We ran r2SCAN+rVV10 on a surface Ga atom (bonded to 4 O; 1.6 Å below the adsorbate-free surface's top heavy atom) beside the adsorbed product of the step O-ZnEt* + H2O → O-Zn(OH)* + C2H6 (earlier: ZnEt2 binds at O-H and loses Et as C2H6) on amorphous InGaZnO$_{4}$ with 6.9 OH groups/nm² (adsorbed at an areal density of 0.86/nm²) (remark: one small patch, and a learned potential made the glass; the surface is metastable, as it has a lower form; the product may have lower forms) and found that its d$_{min}$(Ga–O) is 1.81 angstrom and its largest bonded Ga–O distance is 1.89 angstrom. When a C atom (in C4F6; bonded to F and 2 C, and to Si of the surface) of reacted hexafluorobutadiene (turned into C5H3F6 (with CH3 from the slab, on Si)) on α-cristobalite SiO$_{2}$(101) slab terminated by 2.4 Me3SiO and 2.4 OH groups per nm² of surface (adsorbed at an areal density of 0.61/nm²) is calculated with PBEsol ΔSCF on r2SCAN+rVV10 geometries (remark: its lab check passed, but had no case like this; one of several forms of this termination; other products may be lower), the E$_{B}$(C 1s) (adsorbate-free surface E$_{vac}$ = 0, calibrated to one experimental line) is 291.99 eV.